Calculated properties

At the HISS level, Sn2NbSe3S3 (Cm, no. 8) shows a theoretical band gap of 0.00 eV.